Simulation summary

Formula, Space group, Case, Theory, Remark, Result
Mg₈Ni₃Mn₂O₁₃, P1, -, r2SCAN+U, -, elastic shear modulus 115 GPa; E 282 GPa
KNbN₂, I4̄2d, -, SCAN, -, formation energy from the elements -1.01 eV per atom
Ca₂FeOsO₆, Cm, "gap: own, wavelength: 589, thickness: 50", "r2SCAN+U with independent particles and r2SCAN+U's gap, where absorption reaches 1 per μm", "by direct transitions alone, 0.08 eV above the indirect gap", photon energy at which the absorption coefficient reaches 1 μm⁻¹ 1.30 eV
HfTi₂B₆, R3̄m, -, r2SCAN+rVV10, -, magnetic moment per atom 0.00 μ_B/atom
Sc₂MoC₂N(101̄2), P6₃/mmc, -, r2SCAN, -, E_vac − EF 3.65 eV
ThAgPO, P4/nmm, -, r2SCAN, -, mean atomic volume 17.4 Å³ per atom
Cd₃Si₆As₈, P4₃32, -, HSE06, -, calculated bandgap 1.86 eV
MgGa₂SnP₄, I4̄, -, HSE06, -, calculated minimum direct band gap 1.78 eV; calculated E_gap with SO coupling 1.75 eV
Ca₂BiVO₆, Cmc2₁, -, "derived from AMSET without the carriers' screening of phonons (r2SCAN's bands fitted to HSE06's, with spin-orbit coupling), and from the phonons' Boltzmann equation (r2SCAN)", -, "figure of merit zT at 900 K and optimal electron doping, with κl scaled from its 300 K value 0.1"
AgBSe₂, Pna2₁, -, r2SCAN, -, volumetric mass density 5.93 g/cm³; energy relative to competing phases 71 meV atom⁻¹; cohesion energy 3.64 eV per atom
Li8TaO6, P-1, -, r2SCAN, -, volumetric mass density 4.27 g/cm³; energy relative to competing phases 91 meV atom⁻¹; cohesion energy 4.69 eV per atom
NiIr3Ge4, Pm, -, r2SCAN, -, mean atomic volume 15.1 Å³ per atom